Cl_S in SrB2S4 (P21/c, #14) (site 4e at 0.27 0.01 0.86, in the growth that favours it most) was studied in r²SCAN with HSE06 band edges (remark: further charges may be stable), where its formation energy with the Fermi level at midgap equals 1.51 eV.